| Compound | Symmetry | Case | Functional | Remark | Result |
|---|---|---|---|---|---|
| isolated Cl adatom on an unsupported MoSi2N4 monolayer | - | - | dielectric-dependent range-separated hybrid r2SCAN | a charge is only barely stable; such values missed their lab check | transition level above valence band (+1/0) 0.15 eV; transition level below conduction band (+1/0) 2.70 eV; transition level relative to the vacuum level (+1/0) -5.88 eV |
| AlN(10-10) with NH2 and H coadsorbed one per site on all first-layer Al and N atoms respectively | - | band of the symmetric Hf-N stretch of NH2 bonded to Hf (one mode per cell) at the reacting site before the step N-H* + N-Hf(NH2)3* → (N)2Hf(NH2)2* + NH3 (earlier: HfCl4 binds at N-H and loses Cl as HCl, then NH3 replaces the grafted group's Cl with NH2, releasing HCl (three times)), in-plane cell area of 0.9 nm² | GGA-PBEsol | another conformer than in r2SCAN+rVV10 | harmonic wavenumber 584 cm-1 |
| amorphous Si3N4 with 4.3 F and 4.3 NH per nm² | - | etch step (*N)2(*NH)SiF + HF(g) → (*N)2SiF2···*NH2 (HF adding across the Si-N back bond (to *NH)), at the Si that starts bonded to F at 1.59, N at 1.69, N at 1.80 and N at 1.84 Å, 1.16 nm² cell | r2SCAN+rVV10 | this method missed its lab check on barriers; its edge-sharing tetrahedra may be unusually reactive; one patch of a glass that a learned potential made; one site of one small amorphous model; the surface is metastable, as it has a lower form | activation barrier (from the adsorbed state) 1.69 eV; transition-state energy (relative to the separated reactants) 1.19 eV |
| third intermediate in the aqueous cleavage of the Si-O bond of Si(OH)F2-OH by water (helped by H3PO4) | - | 3 further explicit waters, etchant at 1 mol/L, associative path; at this point: adduct | ωB97M-V/SMD//B3LYP-D4 | - | Si-O Wiberg bond order (bond to the leaving group) 0.44; intrinsic atomic orbital charge on the central Si 1.99 e; intrinsic atomic orbital charge on the leaving O -0.72 e |
| O-vacancy defect near the HfO2(100) (orthorhombic)/Al2O3 (amorphous) interface | - | within a-Al2O3, 3.9 Å beyond interface 2, first shell of 3 Al | HSE | one site in one model; a nearby site is lower; a lower state of another sort isn't counted; includes a wider rearrangement of the stack; not converged with the cell's size; a lower structure may be missing; this method missed its lab check | effective correlation energy U (charge +1) -1.26 eV |
| rutile TiO2 | P42/mnm | Ga on Ti's site next to interstitial H, charge -1, spin 1/2, about C1 symmetry, nucleus: Ti with 6 O at 1.95 to 2.04 Å, with the most spin | DD-PBE0 on HSE06 geometries | not checked against measurements | quadrupole coupling eQVzz/h of ⁴⁷Ti 15.3 MHz |
| transition state of the gas-phase abstraction Sn(N(CH3)2)4 + CH3 → Sn(CH3NCH2)(N(CH3)2)3 + CH4 | - | doublet pathway | ωB97X-D3(BJ) | - | magnitude of the imaginary frequency 1440 cm-1; total Hirshfeld charge on the first reactant's atoms 0.06 e; net spin population on the first reactant's atoms 0.45 |
| In on Si's site near the interface of HfO2 on Si(001) | - | 3.0 Å into the Si from interface 1, the upper (001) face of Si against HfO2 | r²SCAN | one site in one model; the same calculation in HSE06 missed its lab check | transition level above valence band of Si (0/-1) 0.22 eV |
| amorphous SiO2 with a surface OH density of 4.1 nm⁻² | - | band of the bend of OH bonded to Si (mixed with the Si-O stretch of OH bonded to Si; one mode per cell) at the reacting site before the step O-H* + O-Hf(NEtMe)3* → (O)2Hf(NEtMe)2* + HNEtMe (earlier: Hf(NEtMe)4 binds at O-H and loses NEtMe as HNEtMe), in-plane cell area of 1.5 nm² | rev-vdW-DF2 | not checked against measurements; one small patch, and a learned potential made the glass | infrared intensity (per cell, field normal to the surface) 1.1 km/mol |
| vapor-phase ligand metathesis of WOF4 with Al(C2H5)3 giving WO(C2H5)F3 and Al(C2H5)2F | - | - | PBE0-D3(BJ)//ωB97X-D3(BJ) | not checked against measurements | reaction enthalpy at 298 K -75.3 kJ/mol |
| gaseous Os(C9H12)(acac)2 (C9H12 has SMILES C1=CC2CC=CC(C1)C2) | - | from the crystal with space group P-1, 2 formula units per primitive cell, hypothetical packing copied from the Ru analogue | rev-vdW-DF2 | - | dipole moment 2.32 D; lowest harmonic wavenumber 22 cm-1; mean Os-O bond length 2.087 Å; mean Os-C bond length 2.171 Å |
| sapphire (aluminum(III) oxide) | - | complex of a chlorine-for-oxygen substitution and a zirconium-for-aluminum substitution (Cl_O–Zr_Al), charge +1, spin 1/2, about C1 symmetry, nucleus: Zr with 5 O at 2.01 to 2.27 Å and 1 Cl at 2.39 Å, part of the defect and with the most spin | DD-PBE0 on HSE06 geometries | - | net spin on the atom (in its Voronoi cell) 0.690 electrons |
| amorphous In-Ga-Zn oxide (In:Ga:Zn = 2:1:2) | - | O atom (of a hydroxyl; neighbours Ga at 1.86 Å (which has 4 O), Zn at 2.00 Å (4 O); H at 0.975 Å; 0.97 Å from the defect) at interstitial H (charge +1; as a hydroxyl; nearest metals Ga at 2.4 Å, Zn at 2.4 Å, Ga at 2.9 Å, Zn at 3.0 Å and In at 3.3 Å) | r2SCAN with half a core hole | such values missed their lab check; a learned potential made the glass | shift of the onset of the O K-edge absorption (relative to the same atom without the defect) 2.62 eV; shift of the centroid of the O K-edge absorption (relative to the same atom without the defect) 2.06 eV |
| the aqueous cleavage of the B-O bond of B(OH)2-OSi(OH)3 (a cluster model of borosilicate glass) by water | - | 2 further explicit waters, in pure water, an alternative to the lowest path found, associative path | LC-ωPBE-D3(BJ)/SMD//B3LYP-D4 | this method missed its lab check | Gibbs energy barrier at 25 °C (largest rise from the reactants or any minimum reached first) 71.4 kJ/mol |
| Ge(100)-(2×1), with one H on each dimer atom | - | surface Ge atom (bonded to 3 Ge, and to Cl of the adsorbate; 0.1 Å below the adsorbate-free surface's top heavy atom) beside the adsorbed product of the step Ge-H* + BCl3 → Ge-Cl* + BHCl2, coverage 0.78 per nm² | r2SCAN ΔSCF on r2SCAN+rVV10 geometries | a 3p hole stands in for the 3d one; the product may have lower forms | core-level Ge 3d5/2 binding energy (from the vacuum level of the adsorbate-free surface, calibrated to one measured line) 34.25 eV; core-level Ge 3d5/2 binding-energy shift (relative to the substrate's own line) 0.59 eV; initial-state part of the Ge 3d5/2 shift (relative to the substrate's own line) 0.39 eV; final-state (screening) part of the Ge 3d5/2 shift (relative to the substrate's own line) 0.20 eV |
| h-boron nitride | - | complex of a beryllium-for-boron substitution and a carbon-for-nitrogen substitution (Be_B–C_N), at the measured lattice, charge +1, spin 1/2, about Cs symmetry, nucleus: N with 3 B at 1.44 to 1.45 Å, 2.48 Å from the atom with the most spin, mean of 2 alike | HSE | - | isotropic ¹⁴N hyperfine coupling a 3.61 MHz; axial ¹⁴N hyperfine coupling b (A∥ = a + 2b) 1.57 MHz; quadrupole coupling eQVzz/h of ¹⁴N -0.20 MHz; field-gradient asymmetry η 0.85; net spin on the atom (in its Voronoi cell) 0.026 electrons; net s spin on the atom (in its PAW sphere) 0.002 electrons |